| Compound | System | Functional | Remark | ΔEr (each adsorbed species calculated separately) [eV] |
|---|---|---|---|---|
| N2H4* dissociation to NH2NH* + H* on (CH3)3CN/Mo(110) with 1.7 (CH3)3CN species/nm² | 1.75 nm² cell | RPBE//rev-vdW-DF2 | not checked against measurements | -1.21 |
| elementary step CH3C(C)C(C)CH3* + * → CH3C(C)C(C)CH2* + H* on Ru(10-11) | - | rev-vdW-DF2 | not checked against measurements | 0.09 |